First-principles data

r²SCAN+rVV10 gives CePuPBr2 [P3m1] a mean interband ε2 from 800 to 2500 nm of 11.